DFT results

crystal & space group & method & remark & result & experiment \\
\hline
ordered Mg$_{0.5}$Zn$_{0.5}$Sb & P4$_{2}$/mmc & r²SCAN+rVV10 & - & volume 32 Å³/atom & - \\
bixbyite indium oxide & Ia$\bar{3}$ & HSE06 hybrid DFT & - & calculated band gap 2.6 eV & band gap = 2.75 eV (bixbyite, indirect) \\
C2 Hf1 Nb1 & R$\bar{3}$m & r2SCAN meta-GGA & - & magnetic moment 0.0 μB/atom & - \\
NaSrI3 & R-3 & diffusion Monte Carlo on cohesion (with LDA's fixed nodes, against r²SCAN) & - & correction by diffusion Monte Carlo to the cohesive energy 0.06 eV per atom & - \\
CuSiO3 & Pnma & r²SCAN+U & - & formation energy -2.1 eV/atom & - \\
LiNO3 & P6322 & r2SCAN meta-GGA & - & magnetic moment 0.0 μB/atom & - \\
Cd3 Se2 Te1 & Imm2 & r²SCAN+rVV10 & - & formation energy -0.6 eV/atom & - \\
Cu2HfO5 & P21/m & r2SCAN meta-GGA & - & formation energy -1.7 eV/atom & - \\
CaAl2TaS6 & P-1 & r2SCAN meta-GGA & - & formation energy -1.5 eV/atom & - \\
Bi4 Hg1 Mg3 Sr2 & C2/m & r²SCAN+rVV10 & - & bulk modulus 38 GPa & - \\
Mo1 N1 Ta2 & P4/nmm & r2SCAN meta-GGA & - & magnetic moment 0.0 μB/atom & - \\
B4 Be23 Fe4 & R$\bar{3}$m & r2SCAN meta-GGA & the magnetic order is undecided & largest atomic moment 0.70 μB; magnetisation 0.05 T; size of the spin polarisation at Fermi level 2 %; lead of parallel spins over the best other order 1 meV per magnetic atom & - \\